Calculated properties

Crystal & Space group & System & Method & Onset of strong absorption (10 per μm) [eV] & Reflectance at 589 nm [%] & Refractive index at 589 nm & Extinction coefficient at 589 nm & Refractive index at 193 nm & Extinction coefficient at 193 nm & measured \\
\hline
K$_2$RbAsF$_6$ & Fm$\bar{3}$m, No. 225 & - & evGW@r2SCAN & 7.729 & 3.104 & 1.428 & 0.000 & 1.565 & 0.000 & - \\
Pb$_5$Ge$_3$O$_8$ & I4mm, No. 107 & - & HSE06 & 3.135 & 21.67 & 2.742 & 0.011 & 1.824 & 1.630 & - \\
Mg2PbZnTe4 & Pm & +1% uniaxial strain along [100] & TPSSh & 2.475 & 28.21 & 3.265 & 0.038 & 1.672 & 2.151 & - \\
BaPb2Te3 & P-3m1 & +1% biaxial strain in the (0001) plane & r2SCAN & 2.118 & 44.24 & 4.935 & 0.427 & 1.074 & 1.105 & - \\
bismuth tin oxide (Bi$_2$SnO$_5$) & Cmc2$_1$, No. 36 & - & PBEsol & 2.854 & 21.70 & 2.740 & 0.100 & 2.532 & 1.585 & - \\
6H-SiC & P6$_3$mc, No. 186 & strained +1.5% in shear between [1$\bar{1}$00] and [11$\bar{2}$0] & HLE17 & 5.380 & 19.11 & 2.554 & 0.000 & 3.948 & 0.891 & unstrained SiC (6H, P63mc): refractive index = 2.6 (visible range) \\
tantalum rhenium telluride (TaReTe$_4$) & Pmmn, No. 59 & - & HSEsol & 1.352 & 41.82 & 4.431 & 0.984 & 1.520 & 2.371 & - \\
chalcopyrite MgSiP$_2$ & - & ε = +1% along [100], all other strain components zero & PBEsol & 2.619 & 32.93 & 3.692 & 0.045 & 1.441 & 2.585 & - \\
bismuth chloride (BiCl$_3$) & Pmmn, No. 59 & - & r2SCAN+D3(BJ) & 4.013 & 15.69 & 2.312 & 0.000 & 1.482 & 1.721 & - \\
chalcopyrite MgSiAs$_2$ & - & strained +2.25% in shear between [100] and [001] & r2SCAN & 2.599 & 31.37 & 3.546 & 0.012 & 1.620 & 2.451 & - \\
calcium phosphide (Ca$_3$P$_2$) & P6$_3$/mmc, No. 194 & - & GW (G₀W₀@r2SCAN) & 3.513 & 17.45 & 2.435 & 0.000 & 1.917 & 1.610 & - \\
HP-clinoenstatite MgSiO$_3$ & - & +2% biaxial strain in (100), no Poisson relaxation & mBEEF & 7.407 & 5.773 & 1.633 & 0.000 & 1.850 & 0.045 & unstrained MgSiO3 (clinoenstatite): refractive index = 1.654 (at 589 nm, single listed index) \\
SSeSn2Te2 & P2 & - & r2SCAN & 1.222 & 50.05 & 3.557 & 2.778 & 1.385 & 1.903 & - \\
Ca$_2$As$_2$O$_7$ & P$\bar{1}$, No. 2 & - & PBE0-1/3 & 8.096 & 5.565 & 1.617 & 0.000 & 1.777 & 0.000 & - \\
magnesium lanthanum lead oxide (MgLa$_2$PbO$_6$) & R$\bar{3}$, No. 148 & - & HSE06 & 4.885 & 11.85 & 2.050 & 0.000 & 2.191 & 0.439 & - \\
SbOI & P4/nmm, No. 129 & - & r2SCAN+D3(BJ) & 2.516 & 30.38 & 3.456 & 0.024 & 1.129 & 1.981 & - \\